Compound & Symmetry & Theory & Remark & Result & measured \\
\hline
NaBa$_2$O & Cmme, No. 67 & r²SCAN & - & total magnetic moment per atom 0.00 μB per atom & - \\
CoVO4 & I4/mmm & r²SCAN+U & - & formation energy from the elements -1.64 eV atom⁻¹ & - \\
Rb2FeO3 & Cmcm & r²SCAN+U & - & formation energy from the elements -1.55 eV atom⁻¹ & - \\
HfFe$_4$P$_2$ & P4$_2$/mnm, No. 136 & r²SCAN & - & calculated bandgap energy 0.00 eV & - \\
LuCuTe$_2$ & R3m, No. 160 & r²SCAN+rVV10 & - & mass density 7.40 g/cm³; energy above the lowest-energy combination of other phases 28 meV/atom; E$_{coh}$ per atom 4.37 eV atom⁻¹ & - \\
delafossite silver aluminate & R$\bar{3}$m, No. 166 & r²SCAN & - & formation energy from the elements -2.18 eV atom⁻¹ & - \\
BeZr2N3F & P21 & r²SCAN & - & formation energy from the elements -1.99 eV atom⁻¹ & - \\
Si2O3F2 & I-42d & r²SCAN & - & total magnetic moment per atom 0.00 μB per atom & - \\
RbNaCdSe$_2$ & Cccm, No. 66 & r²SCAN+rVV10 & - & atomic volume 29.4 Å³/atom & - \\
BaThI$_6$ & R$\bar{3}$, No. 148 & r²SCAN & - & formation energy from the elements -1.64 eV atom⁻¹ & - \\
Sr$_2$ZrO$_4$ & Cmce, No. 64 & r²SCAN & - & formation energy from the elements -3.40 eV atom⁻¹ & - \\
Cs$_2$AuSbCl$_6$ & Fm$\bar{3}$m, No. 225 & HSE & - & calculated bandgap energy 0.91 eV & - \\
Mn$_2$Zn & I4/mmm, No. 139 & r²SCAN & - & atomic volume 14.3 Å³/atom & - \\
AsTeBr & P3m1, No. 156 & HSE & - & calculated smallest valence-to-conduction band separation at the same k-point 1.49 eV & - \\
La2AgAu2Al5 & Ibam & r²SCAN & - & formation energy from the elements -0.69 eV atom⁻¹ & - \\
antiperovskite Sc$_3$InB & Pm$\bar{3}$m, No. 221 & GGA-PBE & - & formation energy from the elements -0.41 eV atom⁻¹ & - \\
RaSiO$_2$S & P2$_1$2$_1$2$_1$, No. 19 & r²SCAN+rVV10 & - & total magnetic moment per atom 0.00 μB per atom & - \\
RhBO$_3$ & R$\bar{3}$c, No. 167 & GGA-PBE & - & atomic volume 9.2 Å³/atom & - \\
AgBiS$_2$ (silver bismuth sulfide) & I4$_1$/amd, No. 141 & r²SCAN & - & total magnetic moment per atom 0.00 μB per atom & - \\
MgSc$_2$O$_4$ & Fd$\bar{3}$m, No. 227 & r²SCAN & - & atomic volume 11.9 Å³/atom & - \\
Na$_2$LiAlH$_6$ & Fm$\bar{3}$m, No. 225 & GGA-PBEsol & - & mass density 1.48 g/cm³ & density 1.405 g/cm³ \\
Mn$_4$Sb$_2$Te & I$\bar{4}$m2, No. 119 & HSE & - & calculated smallest valence-to-conduction band separation at the same k-point 1.06 eV & - \\
Li$_2$HgO$_2$ & R$\bar{3}$m, No. 166 & DD-r²SCANH with spin-orbit coupling & - & calculated bandgap energy 4.24 eV & - \\
MnPdSb & P4/nmm & r²SCAN & - & calculated bandgap energy 0.00 eV & - \\
TiMoBr$_6$ & P4$_2$/m, No. 84 & a study of an altermagnet's splitting in HSE06 (with r²SCAN+U+rVV10's k-mesh correction) & from a coarse k-mesh & mean AM spin splitting at the HSE06 level 0.095 eV & - \\
Ho3Ta2B10 & C2/m & GGA-PBE & - & atomic volume 10.5 Å³/atom & - \\
K$_4$ZnSb$_2$ & R$\bar{3}$m, No. 166 & GGA-PBE & - & mass density 2.52 g/cm³; energy above the lowest-energy combination of other phases -32 meV/atom; E$_{coh}$ per atom 1.87 eV atom⁻¹ & - \\
LiIO$_4$ (lithium periodate) & P2$_1$/c, No. 14 & r²SCAN & - & formation energy from the elements -0.72 eV atom⁻¹ & - \\
V4SnC3 & P63/mmc & GGA-PBE & - & rigidity modulus 99 GPa; elastic modulus 256 GPa & - \\
Li2RaCoO4 & I-42m & r²SCAN+U & - & atomic volume 13.6 Å³/atom & - \\
Sc$_4$Zr$_3$O$_{12}$ (scandium zirconate) & R3, No. 146 & r²SCAN & - & total magnetic moment per atom 0.00 μB per atom & - \\
KIn3Br4 & R3m & r²SCAN+rVV10 & - & energy above the lowest-energy combination of other phases 31 meV/atom & - \\